Compound & System & Functional & Remark & Result \\
\hline
a-HfO$_{2}$ with a surface OH coverage of 6.7 per nm² & reaction Hf(NMe2)4 → HfC8H24N4(H)* (in which the surface's O-H bond parts, with what it took from the surface in brackets; Hf(NMe2)4 = tetrakis(dimethylamido)hafnium) at a full inhibitor layer of isopropanol (bound by iPrOH + OH* → C3H7O* + H2O; 5.0 per nm²), lateral cell area: 1.19 nm² & HSE06-D3(BJ)//r2SCAN+rVV10 & not checked against measurements; one patch of a glass that a learned potential made & transition-state energy (relative to the separated reactants) 1.47 eV; activation barrier (from the adsorbed state) 2.24 eV \\
pristine TiN(100) & reaction Ru(EtCp)(NC4H4) → C11H12NRu* + H* (by C-H scission, on the surface's metal atoms; Ru(EtCp)(NC4H4) = (ethylcyclopentadienyl)(pyrrolyl)ruthenium) at a full inhibitor layer of bis(dimethylamino)dimethylsilane (bound by SiMe2(NMe2)2 → SiC4H12N* + C2H6N*; 1.1 per nm²), lateral cell area 1.78 nm², under 10 Pa of gas & transition-state theory on optB88-vdW//r2SCAN+rVV10 & not checked against measurements; an unconfirmed saddle; with estimated vibrations & log10 of the reverse rate constant in s⁻¹ (250 °C) 8.1; log10 of the reaction probability per collision (250 °C) -13.7 \\